DFT results

HISS run on interstitial O near the Al2O3–GaAs(001) interface (Ga-terminated GaAs), 6.2 Å into the amorphous Al2O3 from interface 1, the upper cation-terminated (001) face of GaAs against Al2O3, bonded to 1 Al + 1 O at charge 0, bonded to 3 Al at charge -2 (remark: one site in one model; one charge is only metastable; the defect moves or rebonds away from this site; not converged with the cell's size; its depth differs with its charge; the same calculation in HSE06 missed its lab check) finished: 0/-2 trap level above the GaAs valence band edge = -0.20 eV